First-principles data

optB88-vdW run on Li2LaAlO4 in I-42m (remark: without LO-TO splitting) finished: highest Γ-point phonon frequency = 665 1/cm